Calculated properties

NbNiAl2 (space group I-4m2), +1% uniaxial strain along [100] by PBE -> density of states within about 0.2 eV of the Fermi level 0.865 states/eV per atom, mean Fermi velocity 2.880 10⁵ m/s, energy relative to the unstrained cell 0.214 meV/atom, uniaxial stress, positive in tension 0.543 GPa
SiC (space group P3m1) by LDA -> density of states within about 0.2 eV of the Fermi level 0.170 states/eV per atom